DFT results

Within HSE, K3AlH6 (space group P21/c) is found to have a net spin moment of 0.00 Bohr magnetons per atom.
Within r²SCAN, TiMn4BeGa2 (space group R3m) is found to have a net spin moment of 0.64 Bohr magnetons per atom.
Within r²SCAN, Cu3AuBe2 (space group C222_1) is found to have a net spin moment of 0.00 Bohr magnetons per atom.
Within r²SCAN, CaNi5 (space group P6/mmm) is found to have a net spin moment of 0.42 Bohr magnetons per atom.
Within r2SCAN+rVV10, UMoO5 (space group P2221) is found to have a net spin moment of 0.00 Bohr magnetons per atom.
Ti3V2B4C3 (space group P-3m1) was studied in GGA-PBE, where its net spin moment equals 0.00 Bohr magnetons per atom.
SiIF3 (space group P2_1/m) was studied in r2SCAN+D4, where its net spin moment equals 0.00 Bohr magnetons per atom.
Within r²SCAN, EuTiF6 (space group Fm-3m) is found to have a net spin moment of 0.88 Bohr magnetons per atom.
MnRh2TeSe3 (space group R-3m) was studied in r2SCAN+rVV10, where its net spin moment equals 0.00 Bohr magnetons per atom.
Within r²SCAN, LiCr2N2 (space group I4/mmm) is found to have a net spin moment of 0.00 Bohr magnetons per atom.
Within r²SCAN, Mg3Ir3Ga2 (space group P-4m2) is found to have a net spin moment of 0.00 Bohr magnetons per atom.
Within GGA-PBE, La2CH2 (space group P-3m1) is found to have a net spin moment of 0.00 Bohr magnetons per atom.
Within r2SCAN+rVV10, NaNi2AlO6 (space group P2/m) is found to have a net spin moment of 0.00 Bohr magnetons per atom.
Ti2HO (space group P-3m1) was studied in r²SCAN, where its net spin moment equals 0.00 Bohr magnetons per atom.
CaNi2As2 (space group I4/mmm) was studied in r²SCAN, where its net spin moment equals 0.00 Bohr magnetons per atom.
Within r²SCAN, CdBeSiO4 (space group I-4) is found to have a net spin moment of 0.00 Bohr magnetons per atom.